First-principles data

According to DFT-HSE06, the N-Y pair (N_i–Y_Al) in w-AlN (charge +2, spin 1/2, about C1 symmetry, nucleus: Al with 4 N at 1.82 to 1.96 Å, 2.79 Å from the atom with the most spin) (remark: the isotropic part lacks core polarization) has a ²⁷Al principal hyperfine constant Aii (smallest in magnitude) of 18.7 MHz, an intermediate-magnitude principal value of the ²⁷Al hyperfine tensor of 19.0 MHz and a ²⁷Al principal hyperfine constant Aii (largest in magnitude) of 41.4 MHz.